Calculated properties

formula	case	theory	remark	−k_B d ln k_des/d(1/T) of the gaseous product at 400 °C [eV]	log10 of the desorption rate constant of the gaseous product in s⁻¹ at 400 °C
a-Al2O3 (7.2 OH/nm²)	reaction [C8H17S]* + MoO2Cl2 → Cl* + [C8H17S]MoO2Cl at a full inhibitor layer of 1-octanethiol (bound by OctSH + OH* → C8H17S* + H2O; 4.5 per nm²), less one molecule per cell,, 10 Pa gas pressure, 1.11 nm² cell	transition-state theory on HSE06-D3(BJ)//r²SCAN+rVV10	not checked against measurements; one patch of a glass that a learned potential made; the slab has a lower form; with estimated vibrations	1.29	9.7